DFT results

Within r²SCAN+rVV10, the reaction Mo(CO)6 → Mo(CO)5* + CO at a full inhibitor layer of hexafluoroacetylacetone (enol) (bound by Hhfac + NH2* → C5HO2F6* + NH3; 1.7 per nm²) on NH2/NH-terminated amorphous Si3N4 (4.3 NH2/nm², 4.3 NH/nm²) (in-plane cell area 1.16 nm²) (remark: one patch of a glass that a learned potential made; the slab has a lower form) is found to have a Bader atomic charge of the N atom taking part in the reaction, at the transition state of -1.51 e, a Bader atomic charge of the Mo atom taking part in the reaction, at the transition state of 1.43 e and a Bader atomic charge of the C atom taking part in the reaction, at the transition state of 1.10 e.